Compound; Symmetry; Case; Theory; net spin moment [μB per atom]
Li4Fe4As3Bi; P4mm; spins ferromagnetic; AM05; 0.12